Computed values

Task: estimate the GGA-PBEsol result for NbRuCoAl in P4mm.
Answer: density of states within about 0.2 eV of the Fermi energy 0.715 states/eV per atom, average Fermi velocity 2.923 10⁵ m/s, Voigt–Reuss–Hill shear modulus 78.87 GPa, Young's modulus (Voigt–Reuss–Hill average) 211.0 GPa, C11 286.9 GPa and C12 187.7 GPa